| Compound | Space group | Functional | Mean electron mass [m_e] |
|---|---|---|---|
| C5H11KO8S | No. 4 | r²SCAN+rVV10 | 1.10 |
| BeAgKF5 | No. 15 | r2SCAN | 3.30 |
| CrYF6 | No. 225 | r²SCAN+U | 2.20 |
| C7NBrF4 | No. 33 | r²SCAN+rVV10 | 4.90 |